First-principles data

| Crystal | Method | Remark | Surface stress change [N/m] |
|---|---|---|---|
| 1:1:1 Br/Cl/NC-terminated Si(111) surface (ε = +1%) | Our DFT code (LDA) | counted from the hydrogen-terminated face | -0.0152 |
| mixed F/P-terminated Si(111) (F:P = 2:1) | VASP (PBE) | counted from the hydrogen-terminated face | 1.80 |
| 3C-SiC(111) Si face with a mixed CN/Sb (2:1) termination | PBEsol | counted from the hydrogen-terminated face | -5.19 |
| ⅔ H + ⅓ Br on diamond (111) at −2% strain | PBEsol | counted from the hydrogen-terminated face | -1.01 |
| ⅔ H + ⅓ Cl on the C face of 3C-SiC(111) | PBEsol | counted from the hydrogen-terminated face | 0.0595 |
| ⅔ CH3 + ⅓ H on Ge(111) at −0.5% strain | PBEsol | counted from the hydrogen-terminated face | 0.0496 |
| ⅓ CN + ⅓ F + ⅓ P on the C face of 3C-SiC(111) | VASP (PBE) | counted from the hydrogen-terminated face | -4.82 |
| Ge(111) with coverages θ_Cl = 2/3 and θ_H = 1/3 at strain ε = +1% | Our DFT code (LDA) | counted from the hydrogen-terminated face | -0.260 |